## Ba$_2$MoCuN [P4/mmm, tetragonal]
PBEsol results
mass density: 5.967 g/cc
average nearest-neighbor distance: 2.599 Å
unit-cell parameter a: 5.646 Å
c-axis lattice parameter: 3.913 Å
avg. NN distance at the Mo site (2 neighbors): 1.956 Å

## Pt$_2$Fe$_5$Pd [I4/mmm, tetragonal]
r2SCAN results
mass density: 11.93 g/cc
average nearest-neighbor distance: 2.662 Å
unit-cell parameter a: 5.390 Å
c-axis lattice parameter: 7.433 Å
mean Pd–neighbor distance (12 nearest neighbors): 2.673 Å
mean Fe–neighbor distance (12 nearest neighbors): 2.673 Å

## Sr4PbTe5 [I4/m]
r2SCAN results
mass density: 5.334 g/cc
average nearest-neighbor distance: 3.324 Å
unit-cell parameter a: 10.57 Å
c-axis lattice parameter: 6.667 Å
avg. NN distance at the Te site (6 neighbors): 3.339 Å

## Al$_6$PSb$_5$ [P3m1, trigonal]
r2SCAN results
mass density: 3.979 g/cc
average nearest-neighbor distance: 2.593 Å
unit-cell parameter a: 4.273 Å
avg. NN distance at the Al site (4 neighbors): 2.628 Å

## TiWAl [I4mm, tetragonal]
r2SCAN results
mass density: 9.060 g/cc
average nearest-neighbor distance: 2.711 Å
unit-cell parameter a: 3.291 Å
c-axis lattice parameter: 8.756 Å
avg. NN distance at the Ti site (14 neighbors): 2.928 Å

## CdSnS$_2$ [R$\bar{3}$m, rhombohedral]
r2SCAN results
mass density: 5.476 g/cc
average nearest-neighbor distance: 2.803 Å
unit-cell parameter a: 3.989 Å
c-axis lattice parameter: 38.99 Å
avg. NN distance at the Cd site (6 neighbors): 2.759 Å

## indium orthovanadate-V
r2SCAN results
mass density: 5.791 g/cc
average nearest-neighbor distance: 1.832 Å
unit-cell parameter a: 4.737 Å
b lattice parameter: 5.632 Å
c-axis lattice parameter: 4.942 Å
β (conventional cell): 92.14 deg
experiment: InVO4 (phase not stated): density 4.61 g/cm³ (crystalline phase)

## disodium diselenide [R3m, rhombohedral]
HSE06 results
mass density: 3.261 g/cc
average nearest-neighbor distance: 2.695 Å
unit-cell parameter a: 4.639 Å
c-axis lattice parameter: 16.71 Å
average Se-site bond length (first coordination sphere): 2.429 Å
experiment: NaSe (Li2O2 type, P63/mmc): density 3.35 g/cm³

## TaCuAl [P$\bar{6}$2m, hexagonal]
r2SCAN results
mass density: 10.19 g/cc
average nearest-neighbor distance: 2.587 Å
unit-cell parameter a: 7.099 Å
c-axis lattice parameter: 3.041 Å
avg. NN distance at the Cu site (11 neighbors): 2.701 Å

## BaCa$_3$Se$_4$ [Cmmm, orthorhombic]
r2SCAN results
mass density: 4.132 g/cc
average nearest-neighbor distance: 3.010 Å
unit-cell parameter a: 8.685 Å
b lattice parameter: 12.26 Å
c-axis lattice parameter: 4.328 Å
avg. NN distance at the Se site (6 neighbors): 3.067 Å

## MnAu$_2$ [I4/mmm, tetragonal]
r2SCAN results
mass density: 14.85 g/cc
average nearest-neighbor distance: 2.777 Å
unit-cell parameter a: 3.391 Å
c-axis lattice parameter: 8.732 Å
avg. NN distance at the Mn site (12 neighbors): 2.911 Å
experiment: density 15.33 g/cm³ (body-centred tetragonal, powder, Debye-Scherrer X-ray diffraction), a = 3.359, c = 8.746 Å (C11b)

## Cs2KZrOBr5 [I4mm]
HSE06 results
mass density: 3.717 g/cc
average nearest-neighbor distance: 2.770 Å
unit-cell parameter a: 8.300 Å
c-axis lattice parameter: 10.53 Å
average Br-site bond length (first coordination sphere): 2.753 Å

## CrPb$_3$SeTe$_3$ [R3m, rhombohedral]
r2SCAN results
mass density: 7.746 g/cc
average nearest-neighbor distance: 3.055 Å
unit-cell parameter a: 4.382 Å
c-axis lattice parameter: 43.91 Å
avg. NN distance at the Cr site (6 neighbors): 2.926 Å

## Ru$_4$Al$_3$Ga [Im$\bar{3}$m, cubic]
r2SCAN results
mass density: 8.651 g/cc
average nearest-neighbor distance: 2.586 Å
unit-cell parameter a: 5.973 Å
mean Al–neighbor distance (8 nearest neighbors): 2.586 Å
mean Ga–neighbor distance (8 nearest neighbors): 2.586 Å

## InGaPBi [P3m1, trigonal]
r2SCAN results
mass density: 6.153 g/cc
average nearest-neighbor distance: 2.515 Å
unit-cell parameter a: 4.311 Å
c-axis lattice parameter: 7.118 Å
avg. NN distance at the Bi site (4 neighbors): 2.747 Å

## Cs$_2$NaMoF$_6$ [Fm$\bar{3}$m, cubic]
HSE06 results
mass density: 4.672 g/cc
average nearest-neighbor distance: 2.315 Å
unit-cell parameter a: 8.917 Å
avg. NN distance at the Na site (6 neighbors): 2.395 Å

## Sr$_2$PBr [I4$_1$/amd, tetragonal]
HSE06 results
mass density: 3.751 g/cc
average nearest-neighbor distance: 3.003 Å
unit-cell parameter a: 6.210 Å
c-axis lattice parameter: 13.14 Å
mean P–neighbor distance (6 nearest neighbors): 3.069 Å

## In$_6$GaN$_2$As$_5$ [R3m, rhombohedral]
r2SCAN results
mass density: 5.735 g/cc
average nearest-neighbor distance: 2.419 Å
unit-cell parameter a: 4.065 Å
c-axis lattice parameter: 70.47 Å
avg. NN distance at the N site (4 neighbors): 2.338 Å

## LiIrTe$_2$ [P$\bar{3}$m1, trigonal]
r2SCAN results
mass density: 8.590 g/cc
average nearest-neighbor distance: 2.756 Å
unit-cell parameter a: 4.107 Å
avg. NN distance at the Li site (8 neighbors): 2.947 Å

## La10CuAu [I4/mmm]
r2SCAN results
mass density: 6.942 g/cc
average nearest-neighbor distance: 3.439 Å
unit-cell parameter a: 5.320 Å
c-axis lattice parameter: 27.88 Å
mean Au–neighbor distance (8 nearest neighbors): 3.203 Å
mean Cu–neighbor distance (8 nearest neighbors): 3.203 Å

## Zn$_3$PdCu$_4$ [Im$\bar{3}$m, cubic]
r2SCAN results
mass density: 9.106 g/cc
average nearest-neighbor distance: 2.545 Å
unit-cell parameter a: 5.878 Å
mean Pd–neighbor distance (8 nearest neighbors): 2.545 Å
mean Zn–neighbor distance (8 nearest neighbors): 2.545 Å

## HfSnPtSe6 [P312]
r2SCAN+rVV10 results
mass density: 7.044 g/cc
average nearest-neighbor distance: 2.570 Å
unit-cell parameter a: 6.469 Å
c-axis lattice parameter: 6.284 Å
mean Se–neighbor distance (3 nearest neighbors): 2.640 Å

## Mn$_3$ReGa$_4$Si$_4$ [I4mm, tetragonal]
r2SCAN results
mass density: 8.192 g/cc
average nearest-neighbor distance: 2.475 Å
unit-cell parameter a: 4.355 Å
c-axis lattice parameter: 15.86 Å
mean Re–neighbor distance (14 nearest neighbors): 2.725 Å
mean Mn–neighbor distance (14 nearest neighbors): 2.705 Å

## HfTiSe$_2$Te$_2$ [P3m1, trigonal]
r2SCAN+rVV10 results
mass density: 6.667 g/cc
average nearest-neighbor distance: 2.681 Å
unit-cell parameter a: 3.767 Å
c-axis lattice parameter: 12.96 Å
avg. NN distance at the Ti site (6 neighbors): 2.682 Å

## Ca$_3$Zn [P$\bar{6}$m2, hexagonal]
r2SCAN results
mass density: 2.137 g/cc
average nearest-neighbor distance: 3.294 Å
unit-cell parameter a: 3.973 Å
c-axis lattice parameter: 10.55 Å
avg. NN distance at the Zn site (12 neighbors): 3.521 Å
experiment: Ca3Zn (Re3B type, Cmcm): density 2.2 g/cm³ (X-ray density, X-ray diffraction)

## CaMgPH [P4/nmm, tetragonal]
HSE06 results
mass density: 2.289 g/cc
average nearest-neighbor distance: 2.450 Å
unit-cell parameter a: 4.077 Å
c-axis lattice parameter: 8.410 Å
avg. NN distance at the P site (4 neighbors): 2.562 Å

## RbCd2BO3BrCl [R3]
r2SCAN results
mass density: 3.384 g/cc
average nearest-neighbor distance: 2.024 Å
unit-cell parameter a: 5.258 Å
c-axis lattice parameter: 29.78 Å
average distance from Br to the nearest atom: 2.574 Å
average distance from Cl to the nearest atom: 2.470 Å

## Mg$_3$CdSe$_4$ [P$\bar{4}$m2, tetragonal]
HSE06 results
mass density: 3.852 g/cc
average nearest-neighbor distance: 2.589 Å
unit-cell parameter a: 4.250 Å
c-axis lattice parameter: 11.96 Å
avg. NN distance at the Se site (4 neighbors): 2.599 Å

## Ga$_4$TeSe$_2$S [Pm, monoclinic]
r2SCAN+D3(BJ) results
mass density: 4.846 g/cc
average nearest-neighbor distance: 2.428 Å
unit-cell parameter a: 6.542 Å
b lattice parameter: 3.799 Å
c-axis lattice parameter: 8.511 Å
β (conventional cell): 105.0 deg

## B4N3P [P3m1]
PBEsol results
mass density: 3.385 g/cc
average nearest-neighbor distance: 1.606 Å
unit-cell parameter a: 2.687 Å
c-axis lattice parameter: 9.120 Å
average B-site bond length (first coordination sphere): 1.617 Å

## YLaO3 [R32]
r2SCAN results
mass density: 5.714 g/cc
average nearest-neighbor distance: 2.309 Å
unit-cell parameter a: 6.031 Å
c-axis lattice parameter: 15.27 Å
avg. NN distance at the La site (6 neighbors): 2.447 Å

## Pd$_6$Au$_2$CdAg$_3$ [I4mm, tetragonal]
r2SCAN results
mass density: 12.54 g/cc
average nearest-neighbor distance: 2.814 Å
unit-cell parameter a: 4.087 Å
c-axis lattice parameter: 23.28 Å
avg. NN distance at the Ag site (12 neighbors): 2.840 Å